DFT results

We ran DFT (PBE) on NpHg in P4/mmm and found that its net magnetic moment is 0.00 μB per atom.
When trigonal Lu6O7S2 in P-3m1, trigonal is calculated with hybrid DFT (HSE06), the calculated band gap is 4.27 eV.
When K2PdF4 in P4/mmm is calculated with r²SCAN+rVV10, the formation energy is -2.40 eV per atom.
We ran hybrid DFT (HSE06) on monoclinic MgNaI3 in C2/m, monoclinic and found that its calculated least direct gap is 4.27 eV.